First-principles data

| Crystal | Case | Theory | Remark | Result |
|---|---|---|---|---|
| pristine (111) facet of Ni | ordered monolayer of the phosphonic acid C11H23O3P (R-PO(OH)2 → RPO3H* + ½ H2, R = undec-10-enyl), packing density 3.21 molecules/nm², 1 per supercell | BEEF-vdW on rev-vdW-DF2 geometries | this kind of calculation missed its lab check; such changes were mostly too negative | change in work function on coating -0.65 eV |
| BAs (F-43m) with Cd on 6.25% of the B sites (2.3×10²¹ cm⁻³) | periodic array of neutral dopants, at the undoped r2SCAN lattice, no spin-orbit coupling | DFT (r2SCAN) | the same calculation in HSE06 missed its lab check | computed change in the band gap (undoped host with as many holes in jellium) 0.038 eV; optical effective mass (undoped host with as many holes in jellium) 0.381 m_e; unscreened plasma energy (undoped host with as many holes in jellium) 2.87 eV |